[r2SCAN+rVV10] β-Si3N4(0001) terminated with 6.0 NH2 and 6.0 NH groups per nm², reaction N-Hf(NEtMe)3* + NH3 → N-Hf(NH2)(NEtMe)2* + HNEtMe (co-reactant's ligand exchange; following N-H* + Hf(NEtMe)4 → N-Hf(NEtMe)3* + HNEtMe; the grafted Hf is bonded to one NH and one NH2 of the surface), cell cross-section 1.50 nm² parallel to the surface: transition-state interatomic distance of the H–N bond made in the reaction = 1.30 Å, transition-state interatomic distance of the Hf–N bond made in the reaction = 2.29 Å, d(N–H) at the TS (bond cleaved) = 1.30 Å, d(Hf–N) at the TS (bond cleaved) = 2.34 Å, lower-bound estimate of the transition structure's imaginary frequency = 1174 cm-1
[r2SCAN+rVV10] methylated amorphous SiO2 (a model of SiOCH), with 2.8 Si-CH3 and 1.4 OH per nm², reaction O-H* + SiMe2(tBu)(NMe2) → O-SiMe2(tBu)* + HNMe2 (SiMe2(tBu)(NMe2) = (tert-butyl)(dimethylamino)dimethylsilane), 1.45 nm² cell (remark: one patch of a glass that a learned potential made; the slab may have a lower form): d_TS(H–N) of the bond formed in the reaction = 1.03 Å, d_TS(Si–O) of the bond formed in the reaction = 2.34 Å, d_TS(O–H) of the bond cleaved in the reaction = 1.77 Å, d_TS(Si–N) of the bond cleaved in the reaction = 1.92 Å, minimum possible magnitude of the transition state's imaginary frequency = 82 cm-1, ZPE(TS) − ZPE(separated reactants) = 0.16 eV